Sb2OSeS (C2/m)
functional: HSE06+D3
average volume per atom: 21.2 Å3/atom

RbCuO (I4/mmm)
functional: r²SCAN+U+rVV10
K0: 33 GPa

Ba3Sn2(101) surface (P4_32_12)
functional: r²SCAN+rVV10
surface energy γ: 0.69 J/m2

ZrFe3Si2(11-20) surface (P6/mmm)
functional: r2SCAN
WF: 4.12 eV

beta-HgS
functional: B3LYP
net spin moment: 0.00 μB per atom

Tc4Al11(110) surface (P-1)
functional: r2SCAN
surface energy γ: 1.72 J/m2

Au2TeS (Cm)
functional: r2SCAN
ρ: 8.87 g cm⁻³
signed distance to the hull of all other phases (positive above): 19 meV/atom
cohesive energy: 3.12 eV/atom

CuGa3P2Se2 (Cmm2), carriers: holes, per-atom: 0.05
functional: r2SCAN
r2SCAN Tc for p-type doping of 0.05 holes per atom: 0.0 K
anisotropic Tc at a doping of 0.05 holes per atom (r2SCAN): 0.0 K
r2SCAN electron-phonon coupling constant λ at a doping of 0.05 holes per atom: 0.251
logarithmic average phonon frequency ω_log at 0.05 holes per atom in r2SCAN: 15.0 meV

Ag3BO3 (R-3c)
functional: r2SCAN
net spin moment: 0.00 μB per atom

Pb2MgWO6 (Fm-3m)
functional: r²SCAN with the gap of HSE06, with independent particles
n_max at 450 nm: 2.65

Cd2Pd3O8 (C2/m)
functional: Boltzmann equation in r²SCAN+U
off-diagonal share of the phonon thermal conductivity at 300 K in an r2SCAN+U BTE calculation: 1.51 %
κL,max/κL,min at 300 K from the r²SCAN+U phonon BTE: 1.68
lattice thermal conductivity along the least conductive direction at 300 K (BTE, r2SCAN+U): 8.43 W/m-K
mean fractional phonon linewidth ⟨Γ/ω⟩ at T = 300 K from r²SCAN+U: 0.9 %
average lattice thermal conductivity at 300 K (r2SCAN+U): 12.24 W/m-K

Bi2Al4O9 (Pbam)
functional: HSE06
formation enthalpy: -2.50 eV/atom

Sr2AlSbO6 (I4/m)
functional: HSE06
average volume per atom: 11.7 Å3/atom

Bi8S3 (R-3m)
functional: rev-vdW-DF2
net spin moment: 0.00 μB per atom

Be4WO7 (F-43m)
functional: r2SCAN
ρ: 5.04 g cm⁻³
signed distance to the hull of all other phases (positive above): 36 meV/atom
cohesive energy: 6.31 eV/atom

half-Heusler TiPtSn, Pt interstitial (Pt_i)
functional: the study of a defect (r²SCAN, against HSE06's band edges)
ΔEf of the defect at midgap under optimal growth conditions for its formation: 1.92 eV
interstitial formation energy at mid-gap (elemental reference): 1.23 eV

SrCu2O3 (Cmmm)
functional: r2SCAN
K0: 108 GPa

monoclinic MnSb2S4
functional: HSE06
calculated direct band gap: 2.07 eV
calculated band gap including spin-orbit coupling: 1.77 eV
experiment: MnSb2S4 (phase not stated): band gap 1.0 eV (600 to 750 K, thermal gap, electrical conductivity)

TlTeF5 (Pnma)
functional: r²SCAN+rVV10
ρ: 6.08 g cm⁻³
signed distance to the hull of all other phases (positive above): -86 meV/atom
cohesive energy: 3.58 eV/atom

Ti4MoRe5(103) surface (P4/mmm)
functional: r2SCAN
WF: 4.20 eV

MgZn3Se4 (I-42m)
functional: AMSET without the carriers' screening of phonons (r²SCAN's bands fitted to HSE06's, with spin-orbit coupling)
AMSET electron drift mobility at T = 600 K: 114 cm² V⁻¹ s⁻¹
peak n-type thermoelectric power factor S²σ at 600 K from AMSET: 3.8 μW/(cm K²)
AMSET-predicted Seebeck coefficient α at 600 K for 10¹⁹ cm⁻³ electron doping: -166 μV K⁻¹
peak n-type ZT at 600 K with an assumed lattice thermal conductivity: 0.19
μe (AMSET, 600 K, second-best axis): 111 cm² V⁻¹ s⁻¹
Fröhlich scattering rate for electrons in the pristine material at 600 K: 88.8 per ps

BaTi2O5(201) surface (C2)
functional: r2SCAN
surface energy γ: 1.03 J/m2

TbCuSn2 (P4/nmm)
functional: r2SCAN
K0: 71 GPa

Hg2Ge2AsP3 (Cmm2)
functional: HSE06+D3
formation enthalpy: 0.07 eV/atom